Simulation summary

Within r²SCAN (CP2K, on a learned potential's structure), As hopping along Si²⁺-O-Si⁴⁺ at a thick Si(001)/SiO2 interface, model F (across 25: Si-O-Si 159°) is found to have a formation energy referenced to the atom in crystalline Si of 3.28 eV and a hop reaction energy (E_FS − E_IS) of 0.0144 eV.